We ran HSE06 on a neutral O vacancy in Ti5O (C2/c) (36-atom cell, Ti-rich) (remark: doubtful: it includes the strain energy of another functional's geometry) and found that its ΔE<sub>f</sub> is 0.11 eV.
When a neutral Co-on-Ta antisite (CoTa) in TaNbRu<sub>4</sub>Co<sub>2</sub> (Pmm2, #25) (32-site supercell, all Δμ = 0 relative to the elemental phases) is calculated with r²SCAN, the ΔE<sub>f</sub> is 1.23 eV.
When a neutral vacancy on the Zr sublattice (VZr) (next to 2 Y and 10 Zr) in YZr<sub>11</sub> (P6/mmm, #191) (supercell size: 36 atoms, chemical potential limit: Zr-rich) is calculated with OFR2 (remark: doubtful: it includes the strain energy of another functional's geometry), the ΔE<sub>f</sub> is 2.38 eV.
We ran r²SCAN+SOC on a neutral B interstitial in Zr4CuC2 (Cmcm) (28-atom cell, from the pure elements) (remark: doubtful: it includes the strain energy of another functional's geometry) and found that its ΔE<sub>f</sub> is 1.04 eV.
When a neutral Al-on-Ga antisite (AlGa) in GaAlS<sub>3</sub> (R32, #155) (40-site supercell, all Δμ = 0 relative to the elemental phases) is calculated with WC (remark: doubtful: it includes the strain energy of another functional's geometry), the ΔE<sub>f</sub> is -1.43 eV.
When a neutral Mg-on-Ag antisite (MgAg) in BaMg<sub>6</sub>Ag<sub>2</sub> (P4/mmm, #123) (36-site supercell, all Δμ = 0 relative to the elemental phases) is calculated with SevenNet-0 (machine-learned potential), the ΔE<sub>f</sub> is 0.48 eV.
We ran r²SCAN+D3(BJ)-ATM+SOC on a neutral vacancy on the Sc sublattice (VSc) (11-fold site) in Sc<sub>8</sub>Te (P-62m, #189) (supercell size: 27 atoms, chemical potential limit: Sc-rich) (remark: doubtful: it includes the strain energy of another functional's geometry) and found that its ΔE<sub>f</sub> is 2.14 eV.
We ran HSE06 on a neutral Rh-on-Mn antisite (RhMn) in Hf<sub>2</sub>MnRh (P4/mmm, #123) (32-site supercell, all Δμ = 0 relative to the elemental phases) (remark: doubtful: it includes the strain energy of another functional's geometry) and found that its ΔE<sub>f</sub> is -2.62 eV.
When a neutral Pt-on-Al antisite in ScPt6Al (P4/mmm) (32-atom cell, from the pure elements) is calculated with rev-vdW-DF2 (remark: doubtful: it includes the strain energy of another functional's geometry), the ΔE<sub>f</sub> is 3.38 eV.
We ran AM05 on a neutral Pb interstitial (Pb<sub>i</sub>) in SrPbTeO<sub>6</sub> (P312, #149) (27-site supercell, all Δμ = 0 relative to the elemental phases) (remark: doubtful: it includes the strain energy of another functional's geometry) and found that its ΔE<sub>f</sub> is 0.74 eV.
When a neutral Al-on-Cu antisite (next to 5 Al and 3 Ni) in Pt2NiCu2Al7 (Cm) (36-atom cell, from the pure elements) is calculated with HSE06 (remark: doubtful: it includes the strain energy of another functional's geometry), the ΔE<sub>f</sub> is 0.05 eV.
When a neutral Bi-on-Ag antisite (BiAg) in Ag<sub>4</sub>InBi (F-43m, #216) (24-site supercell, all Δμ = 0 relative to the elemental phases) is calculated with WC (remark: doubtful: it includes the strain energy of another functional's geometry), the ΔE<sub>f</sub> is 0.55 eV.
When a neutral Ag-on-Sr antisite (next to 3 Ag) in Sr7Pd2Ag2 (Imm2) (33-atom cell, from the pure elements) is calculated with r²SCAN+D3(BJ)-ATM, the ΔE<sub>f</sub> is 0.65 eV.
We ran r²SCAN on a neutral vacancy on the C sublattice (v<sub>C</sub>) (next to 6 V) in VTiCN (R3m, #160) (32-site supercell, all Δμ = 0 relative to the elemental phases) and found that its ΔE<sub>f</sub> is -0.09 eV.
We ran PBEsol on a neutral vacancy on the Y sublattice (VY) (next to 2 Ga, 6 Rh and 6 Y) in Y<sub>6</sub>Rh<sub>5</sub>Ga (C2/m, #12) (24-site supercell, all Δμ = 0 relative to the elemental phases) and found that its ΔE<sub>f</sub> is 1.73 eV.
When a neutral Al interstitial in IrAl5 (I4/mcm) (24-atom cell, Ir-rich) is calculated with r²SCAN+SOC, the ΔE<sub>f</sub> is 2.01 eV.
When neutral H in an interstitial position (H<sub>i</sub>) in Hf<sub>4</sub>NbCN<sub>4</sub> (R3m, #160) (30-site supercell, all Δμ = 0 relative to the elemental phases) is calculated with r²SCAN, the ΔE<sub>f</sub> is 1.42 eV.
When a neutral Zr-on-Te antisite (ZrTe) (site 4 of 7) in HfZr<sub>3</sub>STe<sub>7</sub> (P3m1, #156) (48-site supercell, all Δμ = 0 relative to the elemental phases) is calculated with r²SCAN+D3(BJ) (remark: doubtful: it includes the strain energy of another functional's geometry), the ΔE<sub>f</sub> is 3.40 eV.
We ran LDA on a neutral vacancy on the Zr sublattice (VZr) (4-fold site) in Zr<sub>4</sub>SiC<sub>2</sub> (P2<sub>1</sub>/m, #11) (28-site supercell, all Δμ = 0 relative to the elemental phases) (remark: doubtful: it includes the strain energy of another functional's geometry) and found that its ΔE<sub>f</sub> is 6.42 eV.
When a neutral vacancy on the Mg sublattice (VMg) in MgY<sub>3</sub>Ir<sub>2</sub>RhZn<sub>2</sub> (Amm2, #38) (36-site supercell, all Δμ = 0 relative to the elemental phases) is calculated with PBEsol, the ΔE<sub>f</sub> is 1.72 eV.
We ran r²SCAN+rVV10 on a neutral vacancy on the Cr sublattice (VCr) in CrTe<sub>2</sub>I (C2/m, #12) (24-site supercell, all Δμ = 0 relative to the elemental phases) (remark: doubtful: it includes the strain energy of another functional's geometry) and found that its ΔE<sub>f</sub> is 2.43 eV.
When a neutral Ag vacancy in K3Ag3Sb2 (R-3m) (32-atom cell, from the pure elements) is calculated with PET-OMat-S (machine-learned potential), the ΔE<sub>f</sub> is 0.67 eV.
We ran PET-OMat-S (machine-learned potential) on a neutral vacancy on the vanadium sublattice (v<sub>V</sub>) in a sheet of vanadium(IV) selenide (supercell size: 36 atoms, chemical potential limit: V-rich) and found that its ΔE<sub>f</sub> is 4.08 eV.
We ran mBEEF on a neutral vacancy on the Se sublattice (VSe) (site 4 of 6) in In<sub>2</sub>Ga<sub>2</sub>SSe<sub>3</sub> (P1, #1) (32-site supercell, all Δμ = 0 relative to the elemental phases) (remark: doubtful: it includes the strain energy of another functional's geometry) and found that its ΔE<sub>f</sub> is 2.28 eV.
We ran rMS-RPBEl on a neutral vacancy on the Zn sublattice (VZn) (8-fold site) in Sr<sub>2</sub>Zn<sub>6</sub>Sn<sub>3</sub> (P31m, #157) (33-site supercell, all Δμ = 0 relative to the elemental phases) (remark: doubtful: it includes the strain energy of another functional's geometry) and found that its ΔE<sub>f</sub> is 0.53 eV.
We ran r²SCAN+D3(BJ) on a neutral vacancy on the C sublattice (VC) in Sc<sub>3</sub>PtC (Imma, #74) (30-site supercell, all Δμ = 0 relative to the elemental phases) and found that its ΔE<sub>f</sub> is 1.36 eV.
When a neutral Te-on-S antisite (TeS) (next to 1 Nb and 2 Re) in NbReS<sub>2</sub>Te<sub>2</sub> (Imm2, #44) (36-site supercell, all Δμ = 0 relative to the elemental phases) is calculated with r²SCAN+SOC (remark: doubtful: it includes the strain energy of another functional's geometry), the ΔE<sub>f</sub> is 1.23 eV.
We ran r²SCAN+SOC on a neutral vacancy on the Sr sublattice (VSr) (site 2 of 2) in Sr<sub>8</sub>AsP<sub>5</sub> (I-4, #82) (28-site supercell, all Δμ = 0 relative to the elemental phases) (remark: doubtful: it includes the strain energy of another functional's geometry) and found that its ΔE<sub>f</sub> is 4.29 eV.
When a neutral In-on-P antisite (InP) (site 1 of 3) in In<sub>5</sub>GaP<sub>6</sub> (C2, #5) (36-site supercell, all Δμ = 0 relative to the elemental phases) is calculated with PBEsol (remark: doubtful: it relaxed to a cell whose proportions differ from the given one's by over 8%), the ΔE<sub>f</sub> is 2.75 eV.
When a neutral vacancy on the P sublattice (VP) (next to 2 Ga and 2 In) in In<sub>2</sub>Ga<sub>2</sub>P<sub>3</sub>Sb (P1, #1) (32-site supercell, all Δμ = 0 relative to the elemental phases) is calculated with HSE06, the ΔE<sub>f</sub> is 2.38 eV.
When a neutral Pd vacancy (next to 6 Pd and 6 Pt) in Pt4Pd3 (Immm) (35-atom cell, Pd-rich) is calculated with SevenNet-l3i5 (machine-learned potential), the ΔE<sub>f</sub> is 0.92 eV.
We ran r²SCAN on a neutral vacancy on the vanadium sublattice (v<sub>V</sub>) in Hf<sub>3</sub>TiVN<sub>5</sub> (R3m, #160) (40-site supercell, all Δμ = 0 relative to the elemental phases) and found that its ΔE<sub>f</sub> is 1.11 eV.